Calculated properties

| formula | space group | system | functional | result |
|---|---|---|---|---|
| IrCo3 | Pmm2 | - | BLYP | mean atomic volume 12.5 A^3/atom |
| Fe2AlO4 spinel | - | - | AM05 | calculated electronic band gap 0.00 eV |
| NaCl-type SnS | - | ε_biax = +2% in the (001) plane | SevenNet-l3i5 (machine-learned potential) | strain energy per atom 8.110 meV per atom; average in-plane normal stress (+ tensile, − compressive) 2.492 GPa |
| TiSi5C6 | R3 | - | GFN1-xTB (tight binding) | mean atomic volume 11.4 A^3/atom |